{"compound": "tin monoxide", "system": "atomically thin sheet, strained -1% along both in-plane axes", "method": "PBE", "remark": "doubtful: the differences between the cells may be largely numerical noise or rounding", "lowest zone-center optical phonon frequency (negative if imaginary) [cm⁻¹]": 87.70}
{"compound": "GeSi2O6", "space_group": "C222, No. 21", "system": "+3.6% equibiaxial strain in (100), other strain components zero", "method": "rigid-ion Morse (force field)", "ΔE vs. the undeformed cell [meV per atom]": 33.48, "half-trace of the in-plane stress tensor (compression negative) [GPa]": 9.422}
{"compound": "Ga2SbAsSe3Te3", "system": "atomically thin sheet", "method": "HSE06@PBE", "remark": "doubtful", "ionization potential (IP) [eV]": 5.57}
{"compound": "Mo2S3Se", "space_group": "P3m1, No. 156", "system": "under uniaxial strain of +3.6% in the [1-100] direction, other dimensions fixed", "method": "GFN1-xTB (tight binding)", "remark": "doubtful: it relaxed to a cell whose proportions differ from the given one's by over 8%", "hole conductivity effective mass (directional harmonic mean) [m_e]": 1.248, "ΔE vs. the undeformed cell [meV per atom]": 9.902, "uniaxial stress (+ tensile, − compressive) [GPa]": 4.561}
{"compound": "AlInO3", "space_group": "R32, No. 155", "method": "LDA", "V/N [A^3/atom]": 10.4}
{"compound": "Al3As2Sb", "space_group": "P3m1", "method": "PBEsol", "remark": "doubtful", "direction-averaged optical dielectric constant": 10.69, "zero-frequency electronic refractive index (directional average)": 3.270}
{"compound": "Ga3PBiSb", "space_group": "Imm2, No. 44", "method": "PET-OMat-S (machine-learned potential)", "lowest zone-center optical phonon frequency (negative if imaginary) [cm⁻¹]": 42.27}
{"compound": "HgCdSe2", "space_group": "P-4m2, No. 115", "method": "Stillinger-Weber (force field)", "Voigt–Reuss–Hill shear modulus [GPa]": 24.59, "Young's modulus E in the Hill approximation [GPa]": 63.81, "C11 [GPa]": 88.15, "C12 [GPa]": 29.78, "C13 [GPa]": 39.71, "C33 [GPa]": 78.24}